Simulation summary

RPBE run on Zn diffusion along the coincidence-site-lattice interface between Cu(111) and Al-terminated α-Al2O3(0001), 13:4 supercell match, relative rotation 13.9°, with the strain (-4.2% and -4.2%) applied to Al2O3 (remark: the same calculation in r2SCAN missed its lab check; an idealized interface; metastable, as the host can rebuild around the defect; the cell's two interfaces act on each other across the thin layer) finished: energy of the Zn–vacancy pair on the Cu lattice sites above the Zn ground-state configuration there = 0.00 eV, ΔE_int for Zn (interstitial or interstitialcy, relative to the most stable Zn state there) = 0.67 eV